We ran r²SCAN on α-TeO$_{2}$ in P4$_{1}$2$_{1}$2, #92 and found that its net magnetic moment is 0.00 μB/atom.

When TiSiO4 in I41/a is calculated with r²SCAN, the net magnetic moment is 0.00 μB/atom.

When ScNbSe$_{4}$ in P2, #3 is calculated with r²SCAN+rVV10, the formation energy is -1.28 eV/atom.

When VN2O7 in P-1 is calculated with r²SCAN+U+rVV10, the volume is 13.4 Å³/atom.

We ran r²SCAN+rVV10 on Na$_{4}$BaTe$_{3}$ in R-3m, #166 and found that its net magnetic moment is 0.00 μB/atom.

When NiCr$_{2}$ZrO$_{6}$ in Ibca, #73 is calculated with r²SCAN+U, the formation energy is -2.50 eV/atom.

When CrCoAl$_{2}$ in P4/mmm, #123 (double counting: fixed, bands: pbesol, kelvin: 600) is calculated with PBEsol+DMFT at 600 K with a fixed double counting, paramagnetic, the paramagnet's gap by DMFT is 0.0 eV, the paramagnet's largest lasting local moment along one axis by DMFT is 2.41 μB and the largest instantaneous local moment along one axis by DMFT is 2.96 μB.

We ran r²SCAN on AcFe$_{5}$P$_{3}$ in Cmcm, #63 and found that its net magnetic moment is 1.41 μB/atom.